DFT results

According to r2SCAN with independent particles and HSE06's gap, at long wavelengths, rhombohedral Ba<sub>3</sub>Mo<sub>2</sub>O<sub>9</sub> (space group R-3c, #167) (gap: HSE06, wavelength: 589, thickness: 500) has a zero-frequency IPA refractive index n(0) of 2.09 and a long-wavelength birefringence in the independent-particle approximation of 0.118.
At the r2SCAN+U with independent particles and HSE06's gap, at long wavelengths level, gamma-Ni<sub>2</sub>O<sub>4</sub>Si (gap: HSE06, wavelength: 589, thickness: 500) shows a zero-frequency IPA refractive index n(0) of 1.89 and a long-wavelength birefringence in the independent-particle approximation of 0.004. In the lab, Ni2O4Si (orthorhombic, Pnma) shows a refractive index of 2.019 (at 589 nm, greatest principal value).